Calculated properties

formula; space group; case; functional; remark; result
MnNaRb2H6; P-3m1; neutral Mn-site vacancy (VMn), periodic cell with 60 atoms; DFT (r2SCAN); doubtful: differences from other cells or methods may come from unequal k-meshes, smearings or other settings; maximum site-projected spin moment 2.570 μB
MoWZr2S8; Pm; Ta-for-Zr substitution (TaZr) (site 2 of 2), site fraction 1/8; rVV10; -; electronic DOS in a window of about ±0.4 eV centered on the Fermi energy 0.585 states/eV per atom
MgSeO4; Pnma; Zn-for-Mg substitution (ZnMg), site fraction 1/8; hybrid DFT (HSE06); -; substitution energy 3.04 eV
Sn2TiSe6; C2/m; -; rev-vdW-DF2; -; formation enthalpy -0.56 eV per atom